First-principles data

Within MACE-MPA-0 (machine-learned potential), HfGeO₄ (hafnium germanate) in No. 65 is found to have a shear modulus (Hill average) of 104.3 GPa, a Young's modulus (Hill average) of 265.4 GPa, a Poisson's ratio (Hill average) of 0.273, a longitudinal speed of sound in a polycrystal of 6.545 km/s, a transverse speed of sound in a polycrystal of 3.659 km/s and an elastic Debye temperature of 542.0 K.
Within r2SCAN+rVV10, FeNiCl₆ in No. 162 is found to have a density of 3.054 g/cm³, a mean distance to the nearest neighbour of 2.314 Å, a lattice constant a of 5.971 Å, a lattice constant c of 5.763 Å and a mean distance from the Fe site to its 6 nearest neighbours of 2.358 Å.
Within DFT-PBEsol, YPd₅Al₂ in No. 139 (at 15 GPa) is found to have a density of states within about 0.2 eV of the Fermi level of 0.238 states/eV per atom.
Within DFT-r2SCAN, Sr₂CrNbO₆ in No. 12 (FM) (remark: doubtful) is found to have a hole mass (harmonic mean over directions) of 2.925 m_e.
Cs₄MgCdGe₂ in No. 12 (using the Cs₄MgCdPb₂ cell parameters) was studied in DFT-HSE06, where its calculated smallest direct gap equals 0.334 eV.
Within DFT-r2SCAN, NbPt₂ in No. 227 (using the NbNi₂ cell parameters) is found to have a bulk modulus of 796 GPa.
Pt₃HgIn₂ in No. 123 (biaxial ε∥ = +4.5%, (001) plane) was studied in DFT-r2SCAN, where its lattice constant a equals 3.200 Å, its lattice constant c equals 10.45 Å, its density equals 15.75 g/cm³, its mean distance to the nearest neighbour equals 2.821 Å, its shortest distance from Pt to its first shell of neighbours equals 2.786 Å and its longest distance from Pt to its first shell of neighbours equals 3.200 Å.
Within DFT-PBEsol, Ga₂Al₃PAs₄ in No. 44 is found to have a hole mass (harmonic mean over directions) of 0.204 m_e.
Within PBEsol+DMFT, NaRhBr₆ in No. 148 is found to have a largest lasting moment of a d shell in the paramagnet of 0.112 μB, a largest instantaneous moment of a d shell of 1.245 μB and a mass enhancement of the quasiparticles of 1.034.
Ga2AlAs3 in I-4m2 (+2.4% biaxial strain in the (001) plane) was studied in GFN1-xTB (tight binding), where its volume equals 23.7 Å³ per atom.
LaMn₂GeSi in No. 107 (AFM, alternating (100) planes) was studied in DFT-PBEsol, where its calculated band gap equals 0.00 eV.
Within DFT-PBEsol, MnAu₆Li in No. 12 (using the MnAu₆Zn cell parameters) is found to have a density of states within about 0.2 eV of the Fermi level of 0.353 states/eV per atom, a spin polarisation near the Fermi level of -22.81 % and a largest spin moment on one atom of 4.040 μB.
Within WC, PbSiN₂ in No. 122 is found to have a volume of 13.5 Å³ per atom.
Within r2SCAN-L, Fe₇Co₃PdNi₃ in No. 99 is found to have a density of states within about 0.4 eV of the Fermi level of 0.806 states/eV per atom, a spin polarisation near the Fermi level of -62.71 % and a largest spin moment on one atom of 2.831 μB.
CoMoIrRh in No. 47 was studied in DFT-HSE06, where its bulk modulus equals 326 GPa.
MnFe4Co4Ni in P4mm was studied in DFT-PBEsol, where its net moment equals 1.44 μB per atom.